First-principles data

When tetragonal LaPdGe3 (I4mm) is calculated with DFT (r2SCAN), the electrons per atom (filled shells, La 5d) is 2.0, the band centre from the Fermi level (filled shells, La 5d) is -3.21 eV, the electrons per atom (filled shells, La 4f) is 0.2, the band centre from the Fermi level (filled shells, La 4f) is -1.64 eV, the electrons per atom (filled shells, Pd 4d) is 9.2 and the band centre from the Fermi level (filled shells, Pd 4d) is -4.12 eV. When orthorhombic Nb12IrPt3 (Pmmm) is calculated with DFT (r2SCAN), the colour CIELAB (L*) is 85, the colour CIELAB (a*) is -2, the colour CIELAB (b*) is -1 and the colour CIELAB (C*) is 2. When tetragonal ScHf2ZnN (P4/mmm) is calculated with DFT (r2SCAN), the unscreened plasma energy of free electrons is 4.03 eV, the lowest plasmon is 10.23 eV, the sunlight absorbed by an opaque piece is 50 %, the daylight through a 10 nm film is 23 %, the width of hyperbolic range is 0.00 eV and the mean interband ε2 from 800 to 2500 nm is 8.9. When orthorhombic ScMoB2 (Amm2) is calculated with DFT (r2SCAN), the volume is 11 Å³/atom. We ran DFT (r2SCAN) on ZrTaNb2 (P4/mmm) and found that its electrons per atom (filled shells, Zr 4d) is 3.1, its band centre from the Fermi level (filled shells, Zr 4d) is -1.42 eV, its electrons per atom (filled shells, Ta 5d) is 4.0, its band centre from the Fermi level (filled shells, Ta 5d) is -1.75 eV, its electrons per atom (filled shells, Nb 4d) is 4.3 and its band centre from the Fermi level (filled shells, Nb 4d) is -1.63 eV. We ran DFT (r2SCAN) on tetragonal Y2Au3Al4Ge (P-4m2) and found that its unscreened plasma energy of free electrons is 4.94 eV, its least unscreened plasma energy over polarisations is 3.27 eV, its lowest plasmon is 14.32 eV, its sunlight absorbed by an opaque piece is 39 %, its daylight through a 10 nm film is 24 % and its width of hyperbolic range is 0.00 eV. When monoclinic Li2MgNpS4 (P2/m) is calculated with DFT (r2SCAN), the electrons per atom (filled shells, Np 6d) is 2.4, the electrons per atom (filled shells, Np 5f) is 3.9, the band centre from the valence band top (filled shells, Np 5f) is -0.80 eV, the electrons per atom (filled shells, S 3p) is 4.9 and the band centre from the valence band top (filled shells, S 3p) is -2.23 eV. We ran DFT (r2SCAN) on tetragonal Eu2Ni4GeSi3 (P4mm) and found that its volume is 16 Å³/atom.